crystal, symmetry, system, theory, remark, magnetic moment [μB per atom]
Ir3Ag2Co2, Cm, -, HSEsol, doubtful: it relaxed to a cell whose proportions differ from the given one's by over 8%, 0.83
CuMnO2, P-1, -2% biaxial strain in the (001) plane, LDA, -, 0.00